First-principles data

1. BeCdSi2P4 (I-4): PET-OMAD-S (machine-learned potential) (remark: without LO-TO splitting) maximum zone-center phonon frequency (no LO-TO splitting) 537 cm^-1
2. Ba2SrSc (F-43m): HSE06 hybrid DFT single-crystal elastic constant C44 14.92 GPa, Poisson's ratio (Hill) 0.218, polycrystalline longitudinal sound velocity 2.818 km/s, v_t (polycrystal) 1.692 km/s, Debye temperature derived from elastic moduli 153.0 K
3. ScGa2AlN4 (P-42m), -0.8% biaxial strain in the (100) plane: r2SCAN meta-GGA atomic volume 11.8 Å3/atom
4. BaSrMg4Ag6 (P6/mmm): PET-OMat-S (machine-learned potential) Debye temperature derived from elastic moduli 226.8 K
5. Sc2HfAu (P4/mmm): MACE-MPA-0 (machine-learned potential) wavenumber of the lowest-lying optical phonon at the Brillouin zone centre (negative if imaginary) 69.38 cm^-1
6. HfNbCN (Pmma, No. 51): r2SCAN meta-GGA atomic volume 11.5 Å3/atom
7. TiAuAl2 (P4/mmm): DFT-LDA atomic volume 15.2 Å3/atom
8. intermetallic Au2AgCoIn2 (P-4m2, No. 115): PBEsol+DMFT (remark: not the ground state) computed band gap 0.00 eV